cubic Ga8 Mn1 Mo1 [Pm-3m], double counting: fixed, bands: pbesol, kelvin: 600; PBEsol+DMFT at 600 K with a fixed double counting, paramagnetic; gap in the paramagnetic DMFT spectral function 0.0 eV; mass enhancement m*/m from DFT+DMFT 1.39; linear specific-heat coefficient γ (DMFT, per f.u.) 12.2 mJ/(mol K²); long-time local moment from DMFT 0.46 μB; DMFT local moment μ_loc (instantaneous) 1.94 μB
tetragonal Co1 Pd8 Sc2 Ti1 [P4/mmm], j: 0.5, double counting: fixed, bands: pbesol, kelvin: 600; PBEsol+DMFT at 600 K with J = 0.5 eV and a fixed double counting, paramagnetic; gap in the paramagnetic DMFT spectral function 0.0 eV